First-principles data

rVV10 run on CaAgSeBr in R3̄m finished: hole mass (harmonic mean over directions) = 0.686 m_e, shear modulus (Hill average) = 13.79 GPa, Young's modulus (Hill average) = 35.96 GPa, elastic constant C11 = 59.42 GPa, elastic constant C12 = 27.87 GPa
HSE06 run on zincblende beryllium selenide in F4̄3m, under +3% shear between [001] and [110] finished: computed smallest direct gap = 5.173 eV [experimental value: unstrained BeSe (zincblende, F-43m): smallest direct gap 5.5 eV (direct gap at zone centre)]
HISS run on VTiSiC₃ in P3m1 finished: volume = 11.3 Å³/atom
PET-OMAD-S (machine-learned potential) run on PdSnTe2 in R-3m finished: volume = 24.9 Å³/atom